Calculated properties

When Re on Ge's site in GeSi3 in P-4m2 (an ordered alloy) is calculated with DD-RSH-CAM, the Re–Si nearest-neighbour bond length for charge 0 is 2.36 Å and the displacement of Re from the lattice site in charge state 0 is 0.01 Å.